DFT results

GGA-PBE gives the (100) surface of B2Te5 (space group I4/m) (8.0 Å film) an electron affinity (EA) of 4.0 eV.